[r2SCAN] Ba2CdAsBi(110) surface in Cmc21, 18.3 Å film: conduction band minimum below the vacuum level = 2.02 eV
[optPBE-vdW] CsCaSbCl6(11-20) surface in P312, 10.5 Å film: conduction band minimum below the vacuum level = 3.73 eV
[r2SCAN] In5NP3As(11-20) surface in R3m, 6.1 Å film: conduction band minimum below the vacuum level = 4.33 eV
[SG4] Sb2SeTe2 in P2/m, 2D sheet, 1 layer: conduction band minimum below the vacuum level = 4.48 eV
[LDA] perite (PbBiO2Cl), (110) slab, 15.3 Å film: conduction band minimum below the vacuum level = 3.62 eV
[r2SCAN] Hf2ZrSe6, 2D sheet: conduction band minimum below the vacuum level = 5.01 eV
[LDA] CdHgTe2 in P21/c, sheet, 3 layers: conduction band minimum below the vacuum level = 4.34 eV
[r2SCAN] PbSnSTe(010) surface in Cm, 10.7 Å film: conduction band minimum below the vacuum level = 3.88 eV
[HSE06] hexagonal K3Bi(0001) surface in P63/mmc, 5.4 Å film: conduction band minimum below the vacuum level = 1.82 eV
[HISS] Cs2AgCl in Cmcm, (001) surface, 4.9 Å film: conduction band minimum below the vacuum level = 1.65 eV
[vdW-DF-C09] SnGe5(100) surface in Cmc21, 12.3 Å film, hydrogen-capped: conduction band minimum below the vacuum level = 3.43 eV
[r2SCAN+D3(BJ)-ATM] BaH2TeO2F4 in Pmn21, (100) surface, 8.2 Å film: conduction band minimum below the vacuum level = 1.84 eV
[PBEsol+D3] InGa4PAs4(010) surface in Imm2, 8.1 Å film: conduction band minimum below the vacuum level = 3.92 eV
[vdW-DF-cx] Pt4S3Se5 in Pm, 2D sheet, 2 layers (remark: doubtful): conduction band minimum below the vacuum level = 4.64 eV
[HSE06] NaBeP(100) surface in P4/nmm, 5.6 Å film: conduction band minimum below the vacuum level = 2.75 eV
[r2SCAN] Mo2SeTe3 in P2/m, 2D sheet, 1 layer (remark: doubtful): conduction band minimum below the vacuum level = 3.72 eV
[HISS] Lu2MoO6 in I-42m, (101) surface, 15.4 Å film: conduction band minimum below the vacuum level = 2.89 eV
[PBEsol+D3(BJ)] LuBiO4(010) surface in C2/c, 10.9 Å film: conduction band minimum below the vacuum level = 6.06 eV
[HISS] ZrI2, 2D sheet: conduction band minimum below the vacuum level = 3.69 eV
[r2SCAN] In4GaAs2Sb3 in Imm2, (100) surface, 8.9 Å film: conduction band minimum below the vacuum level = 3.92 eV
[WC] YAsSe(010) surface in Pnma, 3.9 Å film: conduction band minimum below the vacuum level = 4.97 eV
[HSE06] Sr2ScO3Cl in P4/nmm, (100) surface, 6.1 Å film: conduction band minimum below the vacuum level = 1.55 eV
[r2SCAN] Pb3Sn2Se5(11-20) surface in R-3m, 8.5 Å film: conduction band minimum below the vacuum level = 3.48 eV
[TM] Fr3OI(10-10) surface in P63/mmc, 14.1 Å film: conduction band minimum below the vacuum level = 1.80 eV
[HSE06] SnPO3F in P21/c, 2D sheet, 1 layer: conduction band minimum below the vacuum level = 2.34 eV
[mTASK] BaZrWN4(100) surface in P21/m, 10.9 Å film: conduction band minimum below the vacuum level = 1.47 eV
[r2SCAN+rVV10] Cd3S2Te(11-20) surface in P3m1, 6.4 Å film: conduction band minimum below the vacuum level = 3.89 eV
[r2SCAN+SOC] Li2TlCl3(010) surface in Immm, 12.8 Å film: conduction band minimum below the vacuum level = 3.11 eV
[HISS] SrHN(001) surface in Cmcm, 8.1 Å film: conduction band minimum below the vacuum level = 1.03 eV
[PBEsol] SnGeSeTe in R3m, (11-20) surface, 8.4 Å film: conduction band minimum below the vacuum level = 4.11 eV
[PBEsol] NaGdSe2(11-20) surface in R-3m, 8.3 Å film: conduction band minimum below the vacuum level = 3.65 eV
[HSE06] AgFeO2 in C2/c, (001) surface, 9.9 Å film (remark: doubtful): conduction band minimum below the vacuum level = 3.47 eV